a Si dangling bond (backed by two O and one Si) near the interface of SiO2 on Si(110) (1.4 Å into the amorphous SiO2 from interface 1, total charge +1, reaction: Si-H + H in a bond of the channel → bare Si + H2) was studied in r2SCAN (remark: one path at one site in one model; the same calculation in HSE06 missed its lab check), where its energy of the initial state relative to the neutral dangling bond alone, H2 in the gas and a hole at the valence edge of Si equals -0.61 eV, its energy of the transition state relative to the neutral dangling bond alone, H2 in the gas and a hole at the valence edge of Si equals 0.80 eV and its energy of the final state relative to the neutral dangling bond alone, H2 in the gas and a hole at the valence edge of Si equals -0.36 eV.

Within HISS, a Si dangling bond (backed by three Si) near the interface of HfO2 on Si(001) (0.6 Å into the Si from interface 1, the upper (001) face of Si against HfO2, total charge +1, reaction: among the atoms of Si-H + H on an anion, a step that breaks Si-H and O-H and forms Si-H and O-H) (remark: one path at one site in one model; the reactants have a lower arrangement; the same calculation in HSE06 missed its lab check) is found to have an energy of the initial state relative to the neutral dangling bond alone, H2 in the gas and a hole at the valence edge of Si of -1.69 eV.